Relaxed structures from a DFT study of the reaction Zr-O-H* + ZrCl4 → Zr-O-ZrCl3* + HCl (next cycle's ligand exchange; following O-H* + ZrCl4 → O-ZrCl3* + HCl and then O-ZrCl3* + H2O → O-ZrCl2(OH)* + HCl and then O-ZrCl2(OH)* + H2O → O-ZrCl(OH)2* + HCl and then O-ZrCl(OH)2* + H2O → O-Zr(OH)3* + HCl; the grafted Zr is bonded to one O and one OH of the surface) on α-cristobalite SiO2(101) with 4.9 single silanols per nm²

They can include metastable forms, forms that only their symmetry keeps from distorting, and reference structures, such as a clean host or a free molecule. Many lattices were held, and may come from another functional. Learned potentials proposed many of the starting structures, and made any amorphous part.

A slab (4 Cl, 18 H, 67 O, 32 Si and 2 Zr atoms), relaxed in r2SCAN+rVV10 with the first 40 atoms held:
123
Lattice="12.8567 0 0 -2.0524 12.6918 0 0 0 27.5" pbc="T T F"
H 7.08 2.814 6
H 3.353 5.987 6
H -0.375 9.16 6
H 8.755 12.333 6
H 1.73 0.184 6.474
H 10.859 3.357 6.474
H 7.132 6.53 6.474
H 3.405 9.703 6.474
O 5.86 1.102 7.332
O 2.133 4.275 7.332
O 11.262 7.448 7.332
O 7.535 10.621 7.332
Si 6.589 2.542 7.355
Si 2.862 5.715 7.355
Si -0.866 8.888 7.355
Si 8.264 12.061 7.355
Si 2.254 0.294 7.843
O 9.266 0.518 7.774
Si 11.383 3.467 7.843
O 5.539 3.691 7.774
Si 7.656 6.64 7.843
O 1.812 6.864 7.774
Si 3.929 9.813 7.843
O 10.942 10.037 7.774
O 0 2.816 7.898
O 9.129 5.989 7.898
O 5.402 9.162 7.898
O 1.675 12.335 7.898
Si 5.232 0.017 8.345
O 2.383 1.84 8.29
Si 1.505 3.19 8.345
O 11.512 5.013 8.29
Si 10.634 6.363 8.345
O 7.785 8.186 8.29
Si 6.907 9.536 8.345
O 4.058 11.358 8.29
O 7.806 2.577 8.414
O 4.078 5.75 8.414
O 0.351 8.923 8.414
O 9.48 12.096 8.414
Si 9.106 1.719 8.85
Si 5.381 4.895 8.848
Si 1.649 8.063 8.849
O 10.409 2.672 8.867
O 6.68 5.853 8.865
O 2.95 9.023 8.867
Si 10.78 11.237 8.85
O -0.774 12.195 8.867
O 5.273 0.662 9.82
O 1.518 3.817 9.833
O 10.651 7.01 9.825
O 6.896 10.184 9.83
O 8.915 1.121 10.341
O 5.215 4.309 10.344
O 1.452 7.448 10.328
O 10.588 10.652 10.341
Si 4.608 0.422 11.261
O 0.093 2.184 11.311
Si 0.881 3.598 11.298
O 9.274 5.345 11.291
Si 10.034 6.774 11.299
O 5.5 8.528 11.305
Si 6.302 9.929 11.309
O 1.794 11.693 11.266
O 3.579 1.629 11.574
O -0.109 4.812 11.659
O 9.009 7.971 11.656
O 5.278 11.125 11.727
Si 9.462 1.34 11.85
Si 1.999 7.652 11.837
Si 5.761 4.533 11.855
Si -1.726 10.84 11.856
O 3.463 7.004 12.022
O -0.255 10.196 12.02
O 10.912 0.659 12.051
O 7.215 3.875 12.067
O 9.615 2.901 12.204
O 5.881 6.093 12.229
O 2.154 9.226 12.167
O -1.585 12.409 12.235
Si 1.282 10.575 12.332
O 5.785 0.489 12.375
Si 12.446 1.068 12.37
O 2.083 3.614 12.389
Si 8.753 4.261 12.383
O 11.222 6.805 12.392
Si 4.983 7.428 12.388
O 7.496 9.963 12.393
Si 3.433 2.798 12.682
O 8.403 0.606 12.843
O 4.703 3.757 12.808
Si -0.325 5.954 12.798
O 0.971 6.926 12.85
Si 8.819 9.11 12.801
O 10.1 10.097 12.847
Si 5.057 12.347 12.753
O -0.173 1.734 13.831
O 1.523 11.154 13.815
O 8.882 4.842 13.885
O 5.217 7.968 13.889
H 2.603 1.323 14.13
O 3.288 2.018 14.139
H 9.766 4.988 14.247
O -0.669 5.308 14.241
O 8.654 8.496 14.283
H 4.631 8.606 14.348
O 4.675 11.786 14.268
H 7.87 7.965 14.458
H -0.109 1.181 14.615
H 5.157 11.011 14.596
H -0.016 4.763 14.7
O 3.845 9.741 15.479
Zr 2.533 11.29 15.489
H 5.915 0.944 15.843
Cl 2.108 0.145 16.047
O 5.035 0.583 16.006
Cl 5.404 3.651 16.029
H 3.684 9.12 16.2
Cl 1.741 3.729 16.278
Zr 3.582 2.199 16.446
O 1.745 10.454 17.042
H 0.959 10.634 17.562
Cl 3.666 1.927 18.772

A slab (4 Cl, 18 H, 67 O, 32 Si and 2 Zr atoms), relaxed in r2SCAN+rVV10 with the first 40 atoms held:
123
Lattice="12.8567 0 0 -2.0524 12.6918 0 0 0 27.5" pbc="T T F"
H 7.08 2.814 6
H 3.353 5.987 6
H -0.375 9.16 6
H 8.755 12.333 6
H 1.73 0.184 6.474
H 10.859 3.357 6.474
H 7.132 6.53 6.474
H 3.405 9.703 6.474
O 5.86 1.102 7.332
O 2.133 4.275 7.332
O 11.262 7.448 7.332
O 7.535 10.621 7.332
Si 6.589 2.542 7.355
Si 2.862 5.715 7.355
Si -0.866 8.888 7.355
Si 8.264 12.061 7.355
Si 2.254 0.294 7.843
O 9.266 0.518 7.774
Si 11.383 3.467 7.843
O 5.539 3.691 7.774
Si 7.656 6.64 7.843
O 1.812 6.864 7.774
Si 3.929 9.813 7.843
O 10.942 10.037 7.774
O 0 2.816 7.898
O 9.129 5.989 7.898
O 5.402 9.162 7.898
O 1.675 12.335 7.898
Si 5.232 0.017 8.345
O 2.383 1.84 8.29
Si 1.505 3.19 8.345
O 11.512 5.013 8.29
Si 10.634 6.363 8.345
O 7.785 8.186 8.29
Si 6.907 9.536 8.345
O 4.058 11.358 8.29
O 7.806 2.577 8.414
O 4.078 5.75 8.414
O 0.351 8.923 8.414
O 9.48 12.096 8.414
Si 9.103 1.718 8.849
O 10.408 2.671 8.867
Si 5.379 4.893 8.851
O 6.68 5.849 8.866
Si 1.651 8.067 8.853
O 2.954 9.022 8.866
Si 10.779 11.239 8.852
O -0.772 12.192 8.866
O 5.318 0.681 9.805
O 1.524 3.792 9.848
O 10.64 6.991 9.834
O 6.902 10.169 9.833
O 8.886 1.121 10.335
O 5.19 4.307 10.343
O 10.572 10.675 10.349
O 1.464 7.505 10.356
O 1.811 11.651 11.139
Si 4.613 0.389 11.211
O 0.036 2.169 11.29
Si 0.87 3.555 11.307
O 9.233 5.332 11.299
Si 10.012 6.753 11.304
O 5.527 8.485 11.313
Si 6.304 9.902 11.306
O 3.56 1.574 11.516
O -0.08 4.802 11.667
O 9 7.959 11.663
O 5.264 11.093 11.695
Si 9.426 1.326 11.848
Si 5.705 4.491 11.869
Si 1.976 7.699 11.881
Si -1.751 10.864 11.866
O 10.872 0.644 12.033
O -0.27 10.239 12.011
O 7.169 3.85 12.075
O 3.44 7.06 12.092
O 9.57 2.886 12.217
O 5.811 6.043 12.28
O 2.114 9.268 12.277
Si 1.262 10.644 12.296
O -1.622 12.426 12.276
O 5.751 0.431 12.366
Si 12.392 1.079 12.386
O 2.045 3.499 12.43
Si 8.706 4.246 12.386
O 11.195 6.761 12.403
Si 4.981 7.422 12.423
O 7.491 9.962 12.395
Si 3.4 2.682 12.687
Si 5.035 12.302 12.734
O 8.364 0.582 12.835
O 4.657 3.671 12.8
Si -0.33 5.939 12.8
Si 8.811 9.104 12.805
O 10.097 10.082 12.85
O 0.934 6.949 12.856
O 1.504 11.403 13.704
H 3.286 0.777 13.837
O 12.524 1.764 13.843
O 8.819 4.824 13.892
O 5.275 7.994 13.902
O 3.306 1.731 14.055
H 9.699 5.01 14.244
O -0.655 5.288 14.246
O 4.661 11.703 14.234
O 8.63 8.488 14.286
H 4.686 8.588 14.418
H 7.803 8.027 14.463
H 0.109 1.316 14.577
H -0.01 4.696 14.648
H 5.219 10.998 14.595
Zr 2.54 11.173 15.406
O 3.91 9.658 15.59
Cl 6.115 3.028 15.706
Cl 2.921 4.176 15.725
H 6.669 1.869 15.781
O 4.693 0.342 16.028
H 3.758 9.009 16.286
Zr 3.546 1.898 16.355
Cl 1.431 0.755 16.455
O 1.263 10.415 16.611
H 0.469 10.537 17.134
Cl 3.965 2.247 18.647

A slab (4 Cl, 18 H, 67 O, 32 Si and 2 Zr atoms), relaxed in r2SCAN+rVV10 with the first 40 atoms held:
123
Lattice="12.8567 0 0 -2.0524 12.6918 0 0 0 27.5" pbc="T T F"
H 7.08 2.814 6
H 3.353 5.987 6
H -0.375 9.16 6
H 8.755 12.333 6
H 1.73 0.184 6.474
H 10.859 3.357 6.474
H 7.132 6.53 6.474
H 3.405 9.703 6.474
O 5.86 1.102 7.332
O 2.133 4.275 7.332
O 11.262 7.448 7.332
O 7.535 10.621 7.332
Si 6.589 2.542 7.355
Si 2.862 5.715 7.355
Si -0.866 8.888 7.355
Si 8.264 12.061 7.355
Si 2.254 0.294 7.843
O 9.266 0.518 7.774
Si 11.383 3.467 7.843
O 5.539 3.691 7.774
Si 7.656 6.64 7.843
O 1.812 6.864 7.774
Si 3.929 9.813 7.843
O 10.942 10.037 7.774
O 0 2.816 7.898
O 9.129 5.989 7.898
O 5.402 9.162 7.898
O 1.675 12.335 7.898
Si 5.232 0.017 8.345
O 2.383 1.84 8.29
Si 1.505 3.19 8.345
O 11.512 5.013 8.29
Si 10.634 6.363 8.345
O 7.785 8.186 8.29
Si 6.907 9.536 8.345
O 4.058 11.358 8.29
O 7.806 2.577 8.414
O 4.078 5.75 8.414
O 0.351 8.923 8.414
O 9.48 12.096 8.414
Si 1.654 8.065 8.844
Si 9.108 1.721 8.854
O 10.408 2.678 8.865
Si 5.378 4.891 8.852
O 6.677 5.853 8.865
O 2.954 9.023 8.867
Si 10.778 11.236 8.854
O -0.775 12.191 8.865
O 5.238 0.677 9.817
O 1.512 3.831 9.829
O 10.654 7.022 9.819
O 6.912 10.173 9.825
O 5.192 4.309 10.346
O 1.494 7.441 10.326
O 10.565 10.643 10.343
O 8.942 1.149 10.359
O 9.18 5.404 11.248
O 1.66 11.792 11.247
Si 4.53 0.493 11.254
O 0.051 2.243 11.315
Si 0.866 3.644 11.297
Si 9.981 6.81 11.266
Si 6.265 10.012 11.284
O 5.47 8.606 11.382
O 3.562 1.732 11.583
O -0.109 4.897 11.62
O 8.971 8.033 11.59
O 5.259 11.244 11.564
Si 1.954 7.757 11.841
Si 9.429 1.403 11.887
Si 5.681 4.535 11.875
Si 11.067 10.878 11.868
O 7.155 3.933 12.115
O 2.078 9.339 12.094
O -0.327 10.24 12.089
O 10.878 0.772 12.182
O 9.549 2.974 12.224
O 5.801 6.119 12.199
O 3.414 7.152 12.186
O -1.656 12.453 12.183
Si 1.207 10.683 12.344
O 5.709 0.49 12.372
Si 12.438 1.137 12.413
O 2.03 3.673 12.417
Si 8.693 4.336 12.373
O 11.137 6.827 12.397
Si 4.966 7.47 12.414
O 7.445 10.068 12.385
Si 8.736 9.153 12.741
Si 5.009 12.382 12.683
O 8.337 0.657 12.838
Si 3.35 2.809 12.791
O 4.642 3.787 12.848
Si -0.364 6.021 12.761
O 0.88 7.065 12.836
O 10.027 10.117 12.856
O 8.899 4.994 13.845
O 1.501 11.232 13.82
O -0.165 1.706 13.908
O 5.276 8.003 13.964
O 8.278 8.438 14.132
O 4.673 11.631 14.119
H 0.753 1.715 14.218
O 3.019 2.09 14.192
H 9.778 4.911 14.238
O -0.68 5.364 14.211
H 6.236 8.041 14.171
H 8.729 7.646 14.445
H -0.003 4.828 14.636
H 2.084 8.624 14.577
H 5.398 11.245 14.637
H 3.686 1.538 14.669
O 2.854 9.039 14.988
Cl 3.158 5.812 15.194
Zr 2.691 11.246 15.411
O 4.74 0.545 15.649
Zr 4.122 7.794 16.076
H 4.713 1.016 16.488
Cl 6.323 7.119 16.709
Cl 4.855 10.288 16.658
O 1.628 10.82 16.948
H 1.596 10.115 17.602
Cl 2.929 7.771 18.118

A slab (4 Cl, 18 H, 67 O, 32 Si and 2 Zr atoms), relaxed in r2SCAN+rVV10 with the first 40 atoms held:
123
Lattice="12.8567 0 0 -2.0524 12.6918 0 0 0 27.5" pbc="T T F"
H 7.08 2.814 6
H 3.353 5.987 6
H -0.375 9.16 6
H 8.755 12.333 6
H 1.73 0.184 6.474
H 10.859 3.357 6.474
H 7.132 6.53 6.474
H 3.405 9.703 6.474
O 5.86 1.102 7.332
O 2.133 4.275 7.332
O 11.262 7.448 7.332
O 7.535 10.621 7.332
Si 6.589 2.542 7.355
Si 2.862 5.715 7.355
Si -0.866 8.888 7.355
Si 8.264 12.061 7.355
Si 2.254 0.294 7.843
O 9.266 0.518 7.774
Si 11.383 3.467 7.843
O 5.539 3.691 7.774
Si 7.656 6.64 7.843
O 1.812 6.864 7.774
Si 3.929 9.813 7.843
O 10.942 10.037 7.774
O 0 2.816 7.898
O 9.129 5.989 7.898
O 5.402 9.162 7.898
O 1.675 12.335 7.898
Si 5.232 0.017 8.345
O 2.383 1.84 8.29
Si 1.505 3.19 8.345
O 11.512 5.013 8.29
Si 10.634 6.363 8.345
O 7.785 8.186 8.29
Si 6.907 9.536 8.345
O 4.058 11.358 8.29
O 7.806 2.577 8.414
O 4.078 5.75 8.414
O 0.351 8.923 8.414
O 9.48 12.096 8.414
Si 1.654 8.065 8.844
Si 9.108 1.72 8.854
O 10.408 2.678 8.865
Si 5.378 4.891 8.852
O 6.678 5.853 8.865
O 2.954 9.023 8.866
Si 10.778 11.236 8.854
O -0.775 12.191 8.865
O 5.24 0.675 9.818
O 1.511 3.83 9.83
O 10.652 7.02 9.82
O 6.914 10.176 9.823
O 5.193 4.309 10.345
O 1.496 7.44 10.326
O 10.566 10.643 10.342
O 8.941 1.147 10.358
Si 4.533 0.494 11.255
O 0.05 2.246 11.318
Si 0.868 3.645 11.299
O 9.185 5.403 11.258
Si 9.984 6.81 11.271
Si 6.267 10.012 11.282
O 1.661 11.795 11.253
O 5.476 8.604 11.377
O 3.566 1.734 11.581
O -0.103 4.9 11.624
O 8.975 8.033 11.597
O 5.257 11.241 11.562
Si 1.96 7.758 11.84
Si 9.43 1.398 11.885
Si 5.685 4.534 11.873
Si 11.072 10.879 11.866
O 7.157 3.928 12.111
O 2.085 9.34 12.089
O -0.324 10.238 12.087
O 10.88 0.765 12.174
O 9.552 2.969 12.223
O 5.808 6.118 12.195
O 3.42 7.151 12.183
O -1.649 12.454 12.179
Si 1.21 10.68 12.345
O 5.712 0.492 12.374
Si 12.438 1.134 12.411
O 2.032 3.67 12.421
Si 8.695 4.33 12.377
O 11.143 6.828 12.399
Si 4.973 7.469 12.41
O 7.447 10.071 12.381
Si 8.739 9.159 12.742
Si 5.009 12.379 12.682
O 8.341 0.65 12.837
Si 3.355 2.81 12.79
O 4.644 3.789 12.847
Si -0.357 6.025 12.765
O 0.887 7.069 12.838
O 10.03 10.122 12.856
O 1.502 11.221 13.824
O -0.174 1.696 13.91
O 8.892 4.977 13.854
O 5.284 8.003 13.96
O 8.275 8.457 14.138
O 4.671 11.627 14.117
H 0.741 1.705 14.227
O 3.032 2.089 14.192
O -0.666 5.373 14.218
H 6.244 8.04 14.167
H 9.77 4.894 14.251
H 8.743 7.69 14.485
H 2.085 8.604 14.595
H 5.396 11.231 14.629
H 3.7 1.534 14.661
H 0.022 4.86 14.652
O 2.86 9.022 14.992
Cl 3.17 5.801 15.19
Zr 2.696 11.233 15.413
O 4.749 0.528 15.666
Zr 4.14 7.781 16.073
H 4.674 1.001 16.501
Cl 4.872 10.273 16.647
Cl 6.346 7.096 16.683
O 1.633 10.805 16.948
H 1.597 10.123 17.625
Cl 2.965 7.746 18.125

A slab (4 Cl, 18 H, 67 O, 32 Si and 2 Zr atoms), relaxed in r2SCAN+rVV10 with the first 40 atoms held:
123
Lattice="12.8567 0 0 -2.0524 12.6918 0 0 0 27.5" pbc="T T F"
H 7.08 2.814 6
H 3.353 5.987 6
H -0.375 9.16 6
H 8.755 12.333 6
H 1.73 0.184 6.474
H 10.859 3.357 6.474
H 7.132 6.53 6.474
H 3.405 9.703 6.474
O 5.86 1.102 7.332
O 2.133 4.275 7.332
O 11.262 7.448 7.332
O 7.535 10.621 7.332
Si 6.589 2.542 7.355
Si 2.862 5.715 7.355
Si -0.866 8.888 7.355
Si 8.264 12.061 7.355
Si 2.254 0.294 7.843
O 9.266 0.518 7.774
Si 11.383 3.467 7.843
O 5.539 3.691 7.774
Si 7.656 6.64 7.843
O 1.812 6.864 7.774
Si 3.929 9.813 7.843
O 10.942 10.037 7.774
O 0 2.816 7.898
O 9.129 5.989 7.898
O 5.402 9.162 7.898
O 1.675 12.335 7.898
Si 5.232 0.017 8.345
O 2.383 1.84 8.29
Si 1.505 3.19 8.345
O 11.512 5.013 8.29
Si 10.634 6.363 8.345
O 7.785 8.186 8.29
Si 6.907 9.536 8.345
O 4.058 11.358 8.29
O 7.806 2.577 8.414
O 4.078 5.75 8.414
O 0.351 8.923 8.414
O 9.48 12.096 8.414
Si 1.655 8.069 8.844
Si 9.108 1.719 8.853
O 10.407 2.678 8.864
Si 5.377 4.889 8.85
O 6.677 5.851 8.867
O 2.956 9.025 8.868
Si 10.779 11.237 8.852
O -0.774 12.191 8.866
O 5.236 0.679 9.815
O 1.521 3.841 9.821
O 10.637 7.007 9.827
O 6.913 10.177 9.826
O 8.949 1.122 10.349
O 5.173 4.29 10.333
O 1.497 7.484 10.343
O 10.579 10.645 10.344
O 1.76 11.705 11.236
Si 4.563 0.449 11.261
O 0.084 2.203 11.272
Si 0.875 3.616 11.282
O 9.197 5.383 11.299
Si 9.992 6.79 11.291
Si 6.299 9.977 11.296
O 5.53 8.551 11.36
O 3.549 1.642 11.626
O -0.132 4.835 11.619
O 8.985 8.016 11.625
O 5.267 11.177 11.625
Si 9.46 1.371 11.87
Si 5.694 4.474 11.856
Si 1.967 7.703 11.87
Si -1.748 10.878 11.858
O 7.165 3.851 12.047
O 10.914 0.736 12.147
O -0.286 10.231 12.063
O 9.578 2.941 12.198
O 5.829 6.054 12.197
O 3.453 7.136 12.166
O -1.6 12.447 12.187
O 2.085 9.273 12.268
O 5.759 0.481 12.357
Si 12.467 1.12 12.389
O 2.046 3.645 12.393
Si 8.687 4.278 12.379
O 11.173 6.814 12.393
Si 5.016 7.419 12.39
O 7.489 10.041 12.384
Si 1.236 10.669 12.373
Si 5.042 12.36 12.705
O 8.388 0.614 12.834
Si 3.35 2.768 12.793
O 4.658 3.723 12.833
Si -0.363 5.959 12.766
O 0.921 6.949 12.831
Si 8.796 9.153 12.762
O 10.075 10.133 12.862
O 1.517 11.296 13.819
O -0.147 1.716 13.876
O 8.776 4.852 13.884
O 5.338 7.966 13.934
H 2.685 9.035 14.004
O 8.46 8.378 14.149
H 0.769 1.719 14.196
O 2.992 2.105 14.215
O -0.699 5.307 14.209
H 6.281 7.874 14.183
O 4.683 11.687 14.17
H 9.645 5.028 14.263
H -0.073 4.693 14.604
H 3.66 1.579 14.721
H 5.389 11.327 14.731
O 3.038 9.221 14.891
H 8.679 8.735 15.013
Cl 3.298 5.899 15.229
Zr 2.672 11.349 15.448
O 4.748 0.645 15.676
Zr 4.153 7.951 16.052
H 4.878 1.185 16.46
Cl 6.388 7.421 16.727
Cl 4.791 10.485 16.806
O 1.563 10.837 16.918
H 1.52 10.137 17.577
Cl 2.876 7.885 18.044

A slab (4 Cl, 18 H, 67 O, 32 Si and 2 Zr atoms), relaxed in r2SCAN+rVV10 with the first 40 atoms held:
123
Lattice="12.8567 0 0 -2.0524 12.6918 0 0 0 27.5" pbc="T T F"
H 7.08 2.814 6
H 3.353 5.987 6
H -0.375 9.16 6
H 8.755 12.333 6
H 1.73 0.184 6.474
H 10.859 3.357 6.474
H 7.132 6.53 6.474
H 3.405 9.703 6.474
O 5.86 1.102 7.332
O 2.133 4.275 7.332
O 11.262 7.448 7.332
O 7.535 10.621 7.332
Si 6.589 2.542 7.355
Si 2.862 5.715 7.355
Si -0.866 8.888 7.355
Si 8.264 12.061 7.355
Si 2.254 0.294 7.843
O 9.266 0.518 7.774
Si 11.383 3.467 7.843
O 5.539 3.691 7.774
Si 7.656 6.64 7.843
O 1.812 6.864 7.774
Si 3.929 9.813 7.843
O 10.942 10.037 7.774
O 0 2.816 7.898
O 9.129 5.989 7.898
O 5.402 9.162 7.898
O 1.675 12.335 7.898
Si 5.232 0.017 8.345
O 2.383 1.84 8.29
Si 1.505 3.19 8.345
O 11.512 5.013 8.29
Si 10.634 6.363 8.345
O 7.785 8.186 8.29
Si 6.907 9.536 8.345
O 4.058 11.358 8.29
O 7.806 2.577 8.414
O 4.078 5.75 8.414
O 0.351 8.923 8.414
O 9.48 12.096 8.414
Si 9.106 1.719 8.85
Si 1.651 8.064 8.844
O 10.408 2.674 8.869
Si 5.377 4.891 8.852
O 6.679 5.849 8.867
O 2.954 9.021 8.867
Si 10.78 11.237 8.851
O -0.775 12.194 8.865
O 5.261 0.686 9.816
O 1.499 3.831 9.828
O 10.662 6.995 9.831
O 6.931 10.186 9.825
O 8.918 1.125 10.344
O 5.186 4.303 10.346
O 1.462 7.452 10.323
O 10.59 10.635 10.337
O 5.561 8.474 11.245
O 1.745 11.706 11.168
Si 4.58 0.426 11.252
O 0.132 2.178 11.329
Si 0.897 3.605 11.311
O 9.263 5.322 11.281
Si 10.04 6.743 11.297
Si 6.32 9.903 11.285
O 3.593 1.624 11.659
O -0.114 4.808 11.692
O 9.015 7.944 11.651
O 5.266 11.075 11.67
Si 2 7.701 11.827
Si 9.467 1.321 11.856
Si 5.724 4.473 11.865
Si -1.731 10.84 11.853
O 7.199 3.847 12.037
O 3.467 7.053 12.03
O -0.262 10.193 12.044
O 10.923 0.671 12.059
O 2.162 9.278 12.123
O 9.589 2.878 12.246
O -1.588 12.406 12.206
O 5.861 6.04 12.251
Si 5.008 7.399 12.323
Si 1.275 10.621 12.283
O 5.768 0.392 12.367
Si 12.459 1.07 12.393
O 2.106 3.654 12.379
Si 8.729 4.241 12.368
O 11.208 6.774 12.411
O 7.489 9.95 12.395
Si 5.064 12.289 12.704
O 8.408 0.541 12.824
Si 3.385 2.765 12.805
Si -0.295 5.971 12.811
O 0.965 6.987 12.834
Si 8.811 9.092 12.778
O 10.095 10.073 12.836
O 4.708 3.704 12.854
O 1.579 11.275 13.726
O 5.153 8.066 13.812
O 12.557 1.624 13.907
O 8.862 4.856 13.865
O 2.996 2.137 14.235
O 8.454 8.453 14.226
O 4.714 11.665 14.219
H 0.575 1.837 14.257
H 9.697 4.71 14.324
O -0.515 5.336 14.282
H 5.934 7.872 14.347
H 9.045 7.796 14.604
H 3.91 8.787 14.649
H 3.59 1.563 14.761
H 5.435 11.411 14.816
H 0.071 5.629 14.992
O 3.171 9.205 15.155
Zr 2.722 11.294 15.319
O 4.515 0.485 15.862
H 4.84 1.048 16.57
Cl 1.414 6.816 16.712
O 1.603 10.283 16.743
Cl 5.016 7.366 17.113
Zr 2.97 8.569 17.151
Cl 4.548 10.921 17.163
H 1.262 10.682 17.552
Cl 2.526 9.032 19.44

A slab (3 Cl, 17 H, 67 O, 32 Si and 2 Zr atoms), relaxed in r2SCAN+rVV10 with the first 40 atoms held:
121
Lattice="12.8567 0 0 -2.0524 12.6918 0 0 0 27.5" pbc="T T F"
H 7.08 2.814 6
H 3.353 5.987 6
H -0.375 9.16 6
H 8.755 12.333 6
H 1.73 0.184 6.474
H 10.859 3.357 6.474
H 7.132 6.53 6.474
H 3.405 9.703 6.474
O 5.86 1.102 7.332
O 2.133 4.275 7.332
O 11.262 7.448 7.332
O 7.535 10.621 7.332
Si 6.589 2.542 7.355
Si 2.862 5.715 7.355
Si -0.866 8.888 7.355
Si 8.264 12.061 7.355
Si 2.254 0.294 7.843
O 9.266 0.518 7.774
Si 11.383 3.467 7.843
O 5.539 3.691 7.774
Si 7.656 6.64 7.843
O 1.812 6.864 7.774
Si 3.929 9.813 7.843
O 10.942 10.037 7.774
O 0 2.816 7.898
O 9.129 5.989 7.898
O 5.402 9.162 7.898
O 1.675 12.335 7.898
Si 5.232 0.017 8.345
O 2.383 1.84 8.29
Si 1.505 3.19 8.345
O 11.512 5.013 8.29
Si 10.634 6.363 8.345
O 7.785 8.186 8.29
Si 6.907 9.536 8.345
O 4.058 11.358 8.29
O 7.806 2.577 8.414
O 4.078 5.75 8.414
O 0.351 8.923 8.414
O 9.48 12.096 8.414
Si 1.647 8.065 8.842
Si 10.779 11.237 8.848
Si 9.105 1.718 8.854
O 10.409 2.671 8.868
Si 5.379 4.895 8.857
O 6.683 5.848 8.865
O 2.954 9.018 8.869
O -0.774 12.192 8.866
O 5.27 0.663 9.829
O 1.503 3.813 9.839
O 10.658 7.005 9.823
O 6.975 10.167 9.828
O 1.415 7.463 10.318
O 10.573 10.636 10.33
O 8.902 1.133 10.352
O 5.191 4.352 10.369
O 5.581 8.435 11.217
O 1.765 11.659 11.172
Si 4.595 0.385 11.265
O 0.116 2.134 11.305
Si 0.89 3.556 11.313
O 9.311 5.276 11.256
Si 10.046 6.722 11.286
Si 6.355 9.852 11.276
O 5.293 11.033 11.615
O 3.607 1.58 11.676
O -0.125 4.749 11.707
O 8.991 7.888 11.659
Si 1.977 7.659 11.818
Si 11.102 10.825 11.848
Si 9.433 1.302 11.875
Si 5.705 4.521 11.899
O 3.445 7.007 11.944
O -0.282 10.175 12.013
O 10.894 0.656 12.063
O 7.187 3.91 12.07
O 2.132 9.229 12.181
O -1.61 12.385 12.226
O 9.535 2.852 12.3
Si 4.951 7.442 12.333
Si 1.251 10.581 12.272
O 5.77 0.329 12.397
Si 12.431 1.05 12.388
O 2.083 3.568 12.402
Si 8.731 4.252 12.375
O 5.8 6.068 12.367
O 11.231 6.769 12.378
O 7.493 9.882 12.418
Si 5.069 12.201 12.689
O 8.381 0.492 12.83
Si 3.4 2.73 12.813
Si -0.309 5.927 12.805
O 0.967 6.923 12.833
Si 8.83 9.032 12.804
O 10.079 10.057 12.827
O 4.697 3.695 12.851
O 5.049 8.293 13.718
O 1.523 11.242 13.725
O 8.882 4.93 13.848
O 12.521 1.627 13.894
O 4.714 11.43 14.14
H 0.522 1.903 14.238
H 9.768 4.924 14.236
H 5.083 10.528 14.227
O 3.077 2.094 14.26
O -0.555 5.263 14.261
H 8.399 7.472 14.337
O 8.702 8.384 14.276
H 4.617 7.926 14.507
H 3.77 1.662 14.792
H -0.311 5.812 15.02
Zr 2.703 11.387 15.261
O 4.903 0.581 15.824
Cl 3.22 6.574 15.829
O 3.535 9.71 15.876
Cl -0.022 7.878 16.194
H 5.348 1.146 16.459
H 0.351 10.64 16.567
O 1.31 10.555 16.596
Zr 2.237 8.562 16.784
Cl 2.652 8.479 19.09
